WGeSi, (010)-oriented film, thickness ≈ 8 Å, indexed as {001} in the underlying tetragonal cell, C substituted for the outermost Ge | DFT (PBE) | mean distance to the nearest neighbour 2.305 Å | height between the outermost atoms 6.674 Å | distance from a replaced site to the nearest atom of the rest of the film 1.913 Å
AuYS2 [P3m1], (11-20) surface, 4.4 Å film | DFT (PBE) (remark: doubtful: the cells may differ in a second way, such as a distortion that only some of them made, so their differences needn't come from the stated change) | mean distance to the nearest neighbour 2.455 Å | shortest distance between two atoms 2.374 Å
(010) Fe2CoNi surface [Cm], film 5.0 angstroms in thickness | DFT (PBE) | mean distance to the nearest neighbour 2.405 Å | distance between the film's outermost nuclei 3.679 Å | shortest distance between two atoms 2.379 Å
(11-20) Al3NPAs surface [P3m1], film 7.3 angstroms in thickness | DFT (r2SCAN) | mean distance to the nearest neighbour 2.100 Å | distance between the film's outermost nuclei 6.569 Å | shortest distance between two atoms 1.809 Å
CdHgSTe [P3m1], (11-20) surface, 6.6 Å film | DFT (PBEsol) | mean distance to the nearest neighbour 2.552 Å | distance between the film's outermost nuclei 4.991 Å | shortest distance between two atoms 2.455 Å
(11-20) NiPt surface [R-3m], film 9.4 angstroms in thickness | DFT (PBEsol) | mean distance to the nearest neighbour 2.528 Å | distance between the film's outermost nuclei 7.898 Å | shortest distance between two atoms 2.455 Å
(010) ordered Ga0.25Al0.75N surface [Cm], film 6.3 angstroms in thickness | DFT (PBEsol) | mean distance to the nearest neighbour 1.832 Å | distance between the film's outermost nuclei 4.781 Å | shortest distance between two atoms 1.789 Å
nadorite (PbSbO2Cl), (100) facet, film 11.4 angstroms in thickness | DFT (PBE) | mean distance to the nearest neighbour 2.311 Å | distance between the film's outermost nuclei 11.96 Å | shortest distance between two atoms 1.981 Å
Cu, (111) film, about 8 Å thick, with Co for the outermost Cu | DFT (PBEsol) | mean distance to the nearest neighbour 2.503 Å | height between the outermost atoms 6.155 Å | distance from a replaced site to the nearest atom of the rest of the film 2.503 Å
(11-20) MnFe3 surface [P-6m2], film 6.1 angstroms in thickness | DFT (PBEsol) (remark: doubtful) | mean distance to the nearest neighbour 2.320 Å | distance between the film's outermost nuclei 4.721 Å | shortest distance between two atoms 2.302 Å
(100) ordered Cd0.4Hg0.6Se0.4Te0.6 surface [Imm2], film 9.0 angstroms in thickness | DFT (PBEsol) | mean distance to the nearest neighbour 2.676 Å | distance between the film's outermost nuclei 7.814 Å | shortest distance between two atoms 2.583 Å
W2Mo [P-3m1], (10-10) surface, 15.4 Å film | DFT (PBEsol) | mean distance to the nearest neighbour 2.635 Å | distance between the film's outermost nuclei 13.76 Å | shortest distance between two atoms 2.525 Å
yttrium orthoniobate (YNbO4) [P2/c], (001) facet, film 10.6 angstroms in thickness | DFT (PBE) | mean distance to the nearest neighbour 1.952 Å | distance between the film's outermost nuclei 10.05 Å | shortest distance between two atoms 1.837 Å
MoSeTe [P63mc], sheet, 2 layers | PBE+D3(BJ) | mean distance to the nearest neighbour 2.595 Å | height between the outermost atoms 10.10 Å | mean spacing of the layers 6.604 Å
CuAl2-type CrSb2 [I4/mcm], (101) surface, 8.5 Å film | DFT (PBEsol) | mean distance to the nearest neighbour 2.705 Å | distance between the film's outermost nuclei 6.990 Å | shortest distance between two atoms 2.674 Å
HfSn2Se6 [C2/m], sheet, 1 layer | PBE+D3(BJ) | mean distance to the nearest neighbour 2.702 Å | height between the outermost atoms 3.215 Å | lattice constant a 3.791 Å | lattice constant b 19.84 Å